Calculated properties

Task: estimate the DFT (r2SCAN) result for an O atom (bonded to 3 Ga at 1.85 to 1.92 Å) (the higher in coupling of 2 such) in amorphous Ga2O3 (a-Ga2O3) (undefected host, quenched structure no. 6) (remark: such values missed their lab check; a learned potential made the glass).
Answer: ¹⁷O QCC (C_Q) 6.37 MHz and electric field gradient asymmetry parameter 0.24

Task: estimate the CCSD(T)//ωB97X-D3(BJ) result for gaseous Ta(NEt)F3 (name: (ethylimido)trifluorotantalum) (remark: not checked against measurements).
Answer: vertical ionization energy 10.21 eV, adiabatic ionization energy 9.55 eV, AEA 0.61 eV and VDE of the anion 1.94 eV

Task: estimate the rev-vdW-DF2 result for atomic H on the Mo/Si-terminated tetragonal MoSi2(110) surface (hydrogen overlayer of 9.3 atoms/nm² (5 per cell), most loosely bound atom at its most stable binding site, others left adsorbed) (remark: metastable, as a structure with two adatoms bonded lies lower).
Answer: H height above the topmost atoms of the clean surface 1.19 Å, shortest d(H–Si) 1.79 Å, shortest d(H–Mo) 1.82 Å, distance from the H atom to its nearest H neighbor 2.05 Å, distance from H to its nearest H neighbor in the adlayer 2.05 Å and QTAIM charge of H -0.43 e

Task: estimate the ωB97M-V//r2SCAN+rVV10 result for OH on the clean SrO-terminated tetragonal SrTiO3(001) surface (0.83 intact molecules per nm²) (remark: not checked against measurements; the real surface's reconstruction is left out).
Answer: E_slab+ads − E_slab − E_ads,free -1.55 eV

Task: estimate the DFT (r2SCAN) result for a Zn atom (bonded to 4 O at 1.99 to 2.13 Å) in amorphous Ga-Zn oxide (Ga:Zn = 1:2) (defect-free, quenched sample 5) (remark: such values missed their lab check; a learned potential made the glass).
Answer: ⁶⁷Zn quadrupole coupling constant (C_Q) 25.9 MHz and electric field gradient asymmetry parameter 0.47

Q: What does HISS give for a pair made of a vacancy on the In sublattice and a vacancy on the O sublattice in bixbyite indium oxide (No. 206) (6-coordinate In site, mean In–O bond length 2.19 Å, spin-only moments 1 μB (charge +2) and 0 μB (charge +1)) (remark: one charge is never the lowest (negative U); such values missed their lab check)?
A: The ΔE_rel at q = +2, initial geometry q = +1 is 1.60 eV, the mean number of phonons emitted (Huang–Rhys factor) on relaxing in charge state +2 from the charge +1 geometry is 45, the effective phonon energy at charge +2, +2/+1 configuration coordinate is 33 meV, the ΔE_rel at q = +1, initial geometry q = +2 is 1.61 eV, the mean number of phonons emitted (Huang–Rhys factor) on relaxing in charge state +1 from the charge +2 geometry is 47 and the effective phonon energy at charge +1, +2/+1 configuration coordinate is 32 meV.

Task: estimate the TASK result for SiO2/Si(111) interface with a nearby oxygen vacancy (4.5 Å from interface 1 in a-SiO2, coordinated by 2 Si) (remark: one site in one model; shallow levels aren't counted).
Answer: defect charge stable across the Si bandgap 0.00 e

Task: estimate the rev-vdW-DF2 result for gaseous C10H30O11Si8 (SMILES C[Si]1(C)O[Si]2(C)O[Si]3(C)O[Si](C)(C)O[Si]4(C)O[Si](C)(O2)O[Si](C)(O1)O[Si](C)(O3)O4) (from the crystal with space group Pnna, 8 formula units per primitive cell).
Answer: total dipole moment 0.53 D, mean bond length ⟨d(Si–O)⟩ 1.642 Å and mean bond length ⟨d(Si–C)⟩ 1.854 Å

Task: estimate the LAK on r2SCAN geometries result for a Ga atom (neighbours O at 1.82, 1.82, 1.85 and 1.88 Å; nearest metal Zn at 2.95 Å; 2.29 Å from the defect) at interstitial H (charge +1; as a hydroxyl; nearest metals Ga at 2.3 Å, Ga at 2.5 Å, Ga at 2.5 Å, Ga at 2.9 Å and Zn at 3.0 Å) in amorphous In-Ga-Zn oxide (In:Ga:Zn = 2:3:1) (remark: such values missed their lab check; a learned potential made the glass; includes a lasting rearrangement of the glass).
Answer: nuclear quadrupole coupling constant C_Q of ⁷¹Ga -19.6 MHz and electric field gradient asymmetry parameter 0.42

Task: estimate the r2SCAN on r2SCAN+rVV10 geometries result for one Ar atom in SiOₓ glass (x = 1.5, simulated as Si44O66) (min.-energy site, 1 cell, d(center–nearest atom) = 3.01 Å in pristine glass, min. contact d(Ar···O) = 3.06 Å) (remark: not checked against measurements; the glass is a bond-switching model).
Answer: dissolution energy (referenced to the free gas, negative if favorable) -0.04 eV

Q: What does r2SCAN on HSE06 geometries give for N on O's site next to Ti on Hf's site in HfSiO4 (I41/amd) (charge 0, spin 1/2, about Cs symmetry, nucleus: Hf with 7 O at 2.10 to 2.28 Å and 1 N at 2.31 Å, 2.31 Å from the atom with the most spin) (remark: the isotropic part lacks core polarization)?
A: The Hf-177 isotropic HFCC is -16.8 MHz and the ¹⁷⁷Hf anisotropic hyperfine parameter b (A∥ = a + 2b) is -0.58 MHz.

Task: estimate the r2SCAN on HSE06 geometries result for a pair made of a Zn-on-Al substitution and a H interstitial in AlN (aluminum nitride) (charge -1, spin 1/2, about Cs symmetry, nucleus: Al with 4 N at 1.87 to 1.90 Å, 4.0 Å from the atom with the most spin) (remark: this charge is never the stable one; the isotropic part lacks core polarization).
Answer: isotropic ²⁷Al HFCC 29.8 MHz and axial part b of the aluminum-27 hyperfine interaction (A∥ = A_iso + 2b) 2.47 MHz

Task: estimate the LAK with a full core hole on r2SCAN geometries result for an O atom (neighbours Ga at 1.90 Å (which has 4 O), Zn at 1.96 Å (4 O), Zn at 2.02 Å (4 O), In at 2.42 Å (5 O)) in amorphous In-Ga-Zn oxide (In:Ga:Zn = 2:1:2) (defect-free, quenched sample 7, 1 eV broadening, energy scale calibrated to ZnO's measured peak) (remark: not checked against measurements; a learned potential made the glass).
Answer: O K-edge XAS peak cross-section (1st of 4 peaks) 0.98 Mb, oxygen K-edge photoabsorption cross section at peak 2 of 4 0.99 Mb, σ_peak (O K-edge XAS, peak 3 of 4) 0.37 Mb and cross section at the 4th of 4 maxima in the O K-edge XANES 0.44 Mb

Q: What does DFT (PBEsol) give for a single Pd atom adsorbed at an A-type, square-microfaceted step of Ti(0001)?
A: The E(step foot) − E(terrace) is -0.382 eV.

Q: What does harmonic transition-state theory on rev-vdW-DF2 give for the surface reaction Ru(CO)5(ads) → Ru(CO)4(ads) + CO(ads) on Ru(0001) at an initial CO coverage of 7.5 nm⁻² (cell cross-section 1.59 nm^2) (remark: this method missed its lab check on clean surfaces' barriers; the saddle has no imaginary mode on a rigid slab; may be too fast, as any rise to the separated fragments isn't counted)?
A: The log10 γ (reaction probability per gas-phase collision with the surface, no blocking by the layer, 300 °C) is 0.0.

Q: What does harmonic transition-state theory on RPBE//rev-vdW-DF2 give for the reaction Mo((CH3)3CN)2(N(CH3)2)2* → Mo((CH3)3CN)2(CH3NCH2)(N(CH3)2)* + H* on Mo(321) precovered with 9.0 NH per nm² (cell cross-section 1.67 nm^2) (remark: the layer rearranges into a higher form than its reference, and a lower one may exist; the search may have missed a lower arrangement of the layer; any barrier to entering the layer is left out; may be too fast, as any rise to the separated fragments isn't counted)?
A: The log10 γ (reaction probability per gas-phase collision with the surface, no blocking by the layer, 300 °C) is -20.2.

Task: estimate the hybrid DFT (HSE06) result for Sc on Hf's site next to Ta on Hf's site in monoclinic HfO2 (P21/c) (charge +1, spin 1/2, about C1 symmetry, nucleus: Hf with 7 O at 2.04 to 2.21 Å, 2.14 Å from the atom with the most spin) (remark: the isotropic part lacks core polarization).
Answer: ¹⁷⁷Hf HFC principal value A_ii (lowest in magnitude) -17.6 MHz, intermediate-magnitude principal value of the ¹⁷⁷Hf hyperfine tensor -18.6 MHz and principal component of A(¹⁷⁷Hf) with the largest absolute value -20.5 MHz

Task: estimate the DFT (PBEsol) result for copper atoms randomly occupying silicon lattice sites in NiSi2 (nickel disilicide) (No. 225) (concentration 4% on the silicon sublattice, 2.9 per 100 sites overall).
Answer: Fermi-level DOS per atom 0.28 states/(eV atom)

Q: What does hybrid DFT (HSE06) give for Sn on Nb's site in B-Nb2O5 (C2/c) (with the pure elements as reservoirs) (remark: a hybrid suits this metal reservoir poorly; not checked against measurements)?
A: The formation energy at the VBM for charge state +1 is 4.95 eV.

Q: What does r2SCAN+rVV10 give for a shorted capacitor of polar (Pca21) Hf0.5Zr0.5O2 (001) on Ti-ended TiN(111) and under Ta-ended TaN(111) (8 cation planes thick, ordered alloy, rock-salt TiN and rock-salt TaN strained to fit the film, abrupt single-domain model, polarization counted from cubic fluorite, polarized away from the top interface) (remark: not checked against measurements; an electrode reconstructed; the film became distorted at an interface)?
A: The polarisation along the film normal at mid-thickness as a proportion of its bulk value is 89 %.

Task: estimate the r2SCAN+rVV10//rev-vdW-DF2 result for the reaction W((CH3)3CN)2(N(CH3)2)2(g) + 12 O2(g) → W(s) + 12 CO2(g) + 15 H2(g) + 2 N2(g) (remark: this method missed its lab check, putting depositions too far uphill).
Answer: electronic energy of reaction -39.35 eV, free energy change of the reaction at 200 °C, 1 bar of each gas -51.20 eV, free energy change of the reaction at 300 °C, 1 bar of each gas -53.10 eV and free energy change of the reaction at 400 °C, 1 bar of each gas -55.05 eV

Q: What does ωB97M-V/C-PCM//B3LYP-D4 with no outer waters and a literature proton hydration energy give for the acid dissociation [Sn(C6H5N3)(H2O)3]²⁺ ⇌ [Sn(C6H5N3)(OH)(H2O)2]⁺ + H⁺ in water (ligand, in any protonation state: benzotriazole) (remark: the same calculation in ωB97M-V/SMD missed its lab check)?
A: The pK_a at 25 °C is -4.4.

Task: estimate the hybrid DFT (HSE06) result for a pair made of an Al-on-Y substitution and a N-on-O substitution in cubic yttrium oxide (charge 0, spin 1/2, on the Y site with 6 O at a mean 2.28 Å, about C1 symmetry, nucleus: O with 4 Y at 2.22 to 2.31 Å, 4.69 Å from the atom with the most spin).
Answer: ¹⁷O isotropic hyperfine coupling constant -3.77 MHz, anisotropic ¹⁷O hyperfine coupling constant b (A∥ = a + 2b) -1.30 MHz, net spin within the atom's Voronoi cell 0.007 electrons and spin-up minus spin-down p occupation in the atom's PAW sphere 0.006 electrons

Q: What does DFT (r2SCAN) give for a pair made of an In-on-Ga substitution and a Zn-on-Ga substitution in GaN (gallium nitride) (charge -1, atom: Zn with 4 N at 2.00 to 2.02 Å, part of the defect)?
A: The ground-state Bader charge of Zn is 1.10 e.